We ran RPA@r²SCAN on Ti5Si (space group Cmmm, orthorhombic) (5 GPa) and found that its enthalpy relative to the R32 phase is 16.26 meV atom⁻¹.